First-principles data

compound	symmetry	case	theory	remark	result
Fr₂KCdF₆	I4/m	-	GGA-PBEsol	doubtful: the average over energy may be far from the value at the Fermi level itself, and can even change the other way	density of states within about 0.4 eV of the Fermi energy 0.610 states/eV per atom
Al$_{2}$Co$_{3}$Mo	P4/mmm	-	r²SCAN	-	lattice constant a 2.736 Å; lattice parameter c 9.375 Å; mass density 7.729 g/cm³; average distance from each atom to its closest neighbor 2.457 Å; closest atom–atom distance 2.423 Å
Zr$_{2}$Si$_{2}$TeSe	P4mm	-	GGA-PBEsol	-	density of states within about 0.4 eV of the Fermi energy 0.166 states/eV per atom
Ag$_{2}$RuV	P4/nmm	neutral vanadium antisite on the Ru site, supercell size: 32 atoms	r²SCAN	-	average outward displacement of the defect's nearest neighbors -0.006 Å; largest atomic shift in the host crystal 0.053 Å
Ga5Al3N6As2	P3m1	-	r2SCAN+SOC	-	density of states within about 0.4 eV of the Fermi energy 0.090 states/eV per atom
Cu$_{2}$AgI$_{4}$	P$\bar{4}$2m	neutral Cu vacancy, 28-atom simulation cell, with respect to the elemental phases	HSE	doubtful: it includes the strain energy of another functional's geometry	E$_{f}$ 1.7 eV
Al$_{2}$InSc$_{3}$N$_{6}$	Pmmm	neutral N interstitial, supercell size: 48 atoms	r2SCAN0	-	computed max. energy gap near E$_{F}$ 2.545 eV; computed HOMO-LUMO gap 2.545 eV; total spin magnetic moment of the cell 1 μB; maximum site-projected spin moment 0.239 μB
WTa$_{2}$Ge$_{6}$(001) surface	C222	20.1 Å thick film	r2SCAN+SOC	-	density of states within about 0.2 eV of the Fermi energy 0.440 states/eV per atom